Simulation summary

Within AFQMC, cesium strontium hydride (Cs2SrH4) (space group I4/mmm, no. 139) is found to have a cohesive energy of 2.212 eV/atom.

Ba2TeH2 (space group I4/mmm, no. 139) was studied in AFQMC, where its cohesive energy equals 3.391 eV/atom.

Within AFQMC, AlPSe3 (space group C2/m, no. 12) is found to have a cohesive energy of 3.447 eV/atom.

lead diselenide (space group Pnnm, no. 58) was studied in AFQMC, where its cohesive energy equals 3.157 eV/atom.

Rb2Cu2SSe (space group Amm2, no. 38) was studied in AFQMC, where its cohesive energy equals 3.256 eV/atom.

Within AFQMC, KNaLiAlH6 (space group F-43m, no. 216) is found to have a cohesive energy of 2.465 eV/atom.

Within AFQMC, NiAs-type MgO (space group P63/mmc) is found to have a cohesive energy of 5.035 eV/atom. In experiments on MgO (Fm-3m), the cohesive energy is 1000 kJ/mol, or 5.182 eV per atom (not a direct heat of vaporisation).

beryllium silicon nitride (space group I-42d, no. 122) was studied in AFQMC, where its cohesive energy equals 5.889 eV/atom.

RbPN2 (space group Fd-3m, no. 227) was studied in AFQMC, where its cohesive energy equals 4.091 eV/atom.

Within AFQMC, CsRbLiAlH6 (space group P3m1, no. 156) is found to have a cohesive energy of 2.461 eV/atom.

AgAlTe2 (space group R-3m) was studied in AFQMC, where its cohesive energy equals 3.088 eV/atom.

Li2H6S3O (space group Cm, no. 8) was studied in AFQMC, where its cohesive energy equals 3.109 eV/atom.

calcium lead selenide (CaPbSe2) (space group P4/mmm, no. 123) was studied in AFQMC, where its cohesive energy equals 4.051 eV/atom.

potassium sodium hydride (KNa2H3) (space group Immm, no. 71) was studied in AFQMC, where its cohesive energy equals 1.964 eV/atom.

germanium(II) oxide (space group P21/m, no. 11) was studied in AFQMC, where its cohesive energy equals 4.450 eV/atom.

Within AFQMC, Ca2CdO3 (space group Immm) is found to have a cohesive energy of 4.753 eV/atom.

Within AFQMC, GaB4N3P2 (space group Imm2, no. 44) is found to have a cohesive energy of 5.116 eV/atom.

CaMg3As2N6 (space group P1, no. 1) was studied in AFQMC, where its cohesive energy equals 4.167 eV/atom.

Within AFQMC, aluminium selenide (space group Imm2, no. 44) is found to have a cohesive energy of 4.049 eV/atom. In experiments on Al2Se3 (phase not stated), the cohesive energy is 3.93 eV per atom (heats of formation).

Na2TeO4 (space group I-42m) was studied in AFQMC, where its cohesive energy equals 3.672 eV/atom.

NaLiClBr (space group Pmm2, no. 25) was studied in AFQMC, where its cohesive energy equals 3.259 eV/atom.

Within AFQMC, SiSeH2 (space group Cm, no. 8) is found to have a cohesive energy of 2.983 eV/atom.

Within AFQMC, ordered Cs0.5Na0.5H (space group R3m, no. 160) is found to have a cohesive energy of 1.819 eV/atom.

antimony selenobromide (space group P3m1, no. 156) was studied in AFQMC, where its cohesive energy equals 2.700 eV/atom.

AlClIBr (space group P1, no. 1) was studied in AFQMC, where its cohesive energy equals 3.235 eV/atom.

Within AFQMC, Te2SbAsI2 (space group Pm, no. 6) is found to have a cohesive energy of 2.396 eV/atom.

hexagonal lithium peroxide was studied in AFQMC, where its cohesive energy equals 3.753 eV/atom.

beryllium telluride (space group P-3m1, no. 164) was studied in AFQMC, where its cohesive energy equals 3.363 eV/atom. Experiment gives BeTe (F-43m) a cohesive energy of 661 kJ/mol, or 3.43 eV per atom (heats of formation).

SbNO (space group Cc, no. 9) was studied in AFQMC, where its cohesive energy equals 3.452 eV/atom.

Within AFQMC, CsNa2H2F (space group Immm) is found to have a cohesive energy of 2.601 eV/atom.

Within AFQMC, CsRbHBr (space group R3m, no. 160) is found to have a cohesive energy of 2.436 eV/atom.

Within AFQMC, KCl2F (space group P4/mmm) is found to have a cohesive energy of 2.621 eV/atom.